{"formula": "hafnium vanadium carbide Hf2VC3", "sg": "C2/m, monoclinic", "case": "+2% uniaxial strain along [010]", "xc": "PET-OMAD-S (machine-learned potential)", "strain energy per atom [meV/atom]": 5.470, "uniaxial tensile stress (negative in compression) [GPa]": 8.005}
{"formula": "Ni2In3", "sg": "P-3m1", "case": "+0.5% biaxial strain in the (11-20) plane", "xc": "DFT (PBEsol)", "remark": "doubtful", "strain energy per atom [meV/atom]": 0.389}